First-principles data

Mg4GeSiO8 (space group C2/m) was studied in r²SCAN, where its electron band mass equals 0.36 m_e. Within LDA, tetragonal HfTiO4 (space group No. 115) (remark: doubtful) is found to have an electron band mass of 0.96 m_e. Within LDA (VWN), a sheet of SnO (-3% uniaxial strain along a shortest lattice vector) is found to have an electron band mass of 0.96 m_e. Within PBE, monoclinic KNaPt4Se3S3 (space group No. 8) ((001) biaxial strain, ε = +1.6%) is found to have an electron band mass of 0.40 m_e. Within PBEsol, orthorhombic Pb2BiTaO6 (space group No. 25) is found to have an electron band mass of 0.51 m_e. MgZn4CdS6 (space group C2) was studied in PBEsol, where its electron band mass equals 0.18 m_e. Within GLLB-SC, orthorhombic tridymite (SiO2) (space group No. 20) is found to have an electron band mass of 0.59 m_e. In experiments on SiO2 (amorphous), the electron mass is 0.5 m_e (film, tunnelling effective mass, thermally grown thin oxide, Fowler-Nordheim tunnelling). BaZrO3 (space group I4/mcm) was studied in PBEsol, where its electron band mass equals 0.52 m_e. monoclinic SnGeSiO6 (space group No. 3) was studied in PBE, where its electron band mass equals 0.48 m_e. Within r²SCAN+rVV10, BaSrTi2O6 (space group P4/mmm) (+1.5% biaxial strain in the (100) plane) is found to have an electron band mass of 0.63 m_e. Within PBEsol+U, Mg4PbSiO8 (space group F-43m) is found to have an electron band mass of 0.24 m_e. Tl2MgZnH6 (space group Fm-3m) was studied in mBJ, where its electron band mass equals 0.29 m_e. Within GLLB-SC, monoclinic Cd3ZnTe4 (space group No. 8) ((001) biaxial strain, ε = +3%) is found to have an electron band mass of 0.08 m_e. Within PBE, ZrO2 (space group Pca21) (remark: doubtful) is found to have an electron band mass of 2.18 m_e. Within r²SCAN, hexagonal LaH2F (space group No. 191) is found to have an electron band mass of 1.52 m_e. Within mBJ, tetragonal Ba2ZrSnO6 (space group No. 123) ((001) biaxial strain, ε = +2.4%) is found to have an electron band mass of 0.34 m_e.